First-principles data

Formula	Space group	Case	Functional	Remark	Result
monoclinic BiAs3Te3	Cm	-	SG4	-	energy of mixing ΔE_mix (reference states: Bi4Te3 and As4Te3, both in space group R-3m) 17.13 meV atom⁻¹
RhAlCl6	-	sheet	GGA-PBEsol	-	IP 6.79 eV
orthorhombic YAlO3(110) surface	Pmc21	11.8 Å slab	r²SCAN	-	IP 6.26 eV
tetragonal MgSc2Ir	P4/mmm	-	PET-OMAD-S (machine-learned potential)	doubtful: it relaxed to a cell whose proportions differ from the given one's by over 8%	bulk modulus 63 GPa
trigonal LiSrZnF6(11-20) surface	P312	10.3 Å slab	HSE12s	doubtful: it includes the strain energy of another functional's geometry	surface energy 0.37 J/m2
rhombohedral GeSb2Te4	R3m	palladium replacing antimony (Pd_{Sb}) (site 2 of 2), 1 of 8 replaced	MN15	doubtful: the moment doesn't fit the electron count, so bands are partly filled on this k-mesh	total magnetic moment per cell 1.5 μB; maximum site-projected spin moment 0.545 μB
Au6CuAl2	Fmmm	Ge substituting for Al, 1 in 6	SOGGA	-	DOS within ~0.4 eV of E_F 0.308 states/eV per atom
monoclinic ordered Ge0.25Si0.75	Pm	arsenic replacing germanium (As_{Ge}) (next to 4 Si), 1 of 8 replaced	HSE	-	theoretical largest gap near E_F 0.254 eV; theoretical E_LUMO − E_HOMO 0.000 eV
LiBaBO3	P21/c	Zn substituting for B, 25% Zn	GGA-PBEsol	-	total magnetic moment per cell 0.999 μB; maximum site-projected spin moment 0.262 μB
tetragonal Sc3Ru2Co	P4/mmm	-	GGA-PBEsol	-	bulk modulus 147 GPa
orthorhombic LiO(110) surface	Pnma	7.9 Å slab	r²SCAN	-	surface energy 0.96 J/m2
orthorhombic Ca2AgN	Cmcm	neutral vacant nitrogen site (Va_{N}), pure-element reservoirs, 32-atom supercell	PET-MAD-S 1.6 (machine-learned potential)	-	E_f 2.06 eV
trigonal K6O2Se	P-31m	-	HSE	-	average volume per atom 32.3 Å³/atom
hexagonal InBiO2	P63/mmc	-	HISS	-	DOS within ~0.2 eV of E_F 0.113 states/eV per atom
cubic PoSe3(001) surface	Im-3m	17.6 Å slab	GGA-PBEsol	-	workfunction 4.93 eV
kesterite Cu2ZnSnSe4	-	tungsten replacing tin (W_{Sn}), 1 of 5 replaced	SCAN+rVV10	-	total magnetic moment per cell 2 μB; maximum site-projected spin moment 1.357 μB